Computed values

| Crystal | Symmetry | Functional | Result |
|---|---|---|---|
| CaAg2GaF8 | P2/m | r2SCAN | field gradient Vzz (Ag) -10.5 ×10²¹ V/m²; field gradient's asymmetry (Ag) 0.32; field gradient Vzz (Ca) 4.68 ×10²¹ V/m²; field gradient's asymmetry (Ca) 0.00; quadrupole coupling size (Ca) 4.62 MHz; highest NQR line (Ca) 0.990 MHz |
| IrSe5Y6 | C2/m | r2SCAN | permittivity at 633 nm (ε1) 2.4; permittivity at 633 nm (ε2) 7.2 |
| AgCe5Sn3 | P63/mcm | r2SCAN | net spin moment (with spin-orbit coupling) 6.95 μB per formula unit |
| AlCu2 | I4/mmm | r2SCAN | states at the Fermi level 0.22 per eV per atom |
| InIrO6Sr2 | Fm-3m | HSE06 | theoretical band gap 1.14 eV |
| BaGe2IrRh | I-4m2 | r2SCAN | elastic constant (C11) 174 GPa; elastic constant (C12) 67.4 GPa; elastic constant (C13) 49.4 GPa; elastic constant (C33) 69.1 GPa; elastic constant (C44) 46.5 GPa; elastic constant (C66) 77.3 GPa |
| BaNpO2(PO4)·H2O | P21/c | r2SCAN shifted to the HSE06 gap | refractive index at long wavelengths 1.72; electronic permittivity 2.96; refractive index at 589 nm 1.74; birefringence at long wavelengths 0.165; birefringence at 589 nm 0.170; Abbe number 59 |
| InSr2Zn5 | Cmcm | r2SCAN | interband ε2 (0.5 eV) 107; interband ε2 (0.75 eV) 63; interband ε2 (1 eV) 46; interband ε2 (1.25 eV) 27; interband ε2 (1.5 eV) 19; interband ε2 (2 eV) 17 |